First-principles data

| Formula | Symmetry | System | Method | Remark | Result |
|---|---|---|---|---|---|
| MnNiAgCd | P4mm | - | LAK | - | density of states within about 0.2 eV of the Fermi level 0.524 states/eV per atom; mean Fermi velocity 4.756 10⁵ m/s; spin polarisation near the Fermi level -38.34 %; largest spin moment on one atom 4.152 μB |
| CuFeMn6 | Pm-3, No. 200 | - | DFT-PBE | doubtful | lowest optical phonon at the zone centre (negative if imaginary) 135.2 cm⁻¹ |
| Ca2GeIn | Fmmm, No. 69 | in the unit cell of Ca2CdGe | PBE+D3 | - | density of states within about 0.4 eV of the Fermi level 0.450 states/eV per atom |
| AgGe2La2Pt | P-6m2, No. 187 | - | PET-OMAD-S (machine-learned potential) | - | shear modulus (Hill average) 33.40 GPa; Young's modulus (Hill average) 87.76 GPa; elastic constant C11 164.4 GPa; elastic constant C12 79.80 GPa; elastic constant C13 60.37 GPa; elastic constant C33 69.48 GPa |